With rev-vdW-DF2//r2SCAN+rVV10, we obtain for SiH4 adsorbed on amorphous InGaZnO4 with 6.9 OH per nm² (coverage 0.86 per nm², intact) (remark: not checked against measurements; one small patch, and a learned potential made the glass; the surface is metastable, as it has a lower form) an adsorption energy (negative if bound) of -0.31 eV.